With sX-LDA, we obtain for the point defect Sc(Ca) in cubic inverse perovskite Ca₃GeO (1 in 24) (remark: doubtful) a total magnetic moment per cell of 2.981 μB and a largest on-site spin moment of 0.258 μB.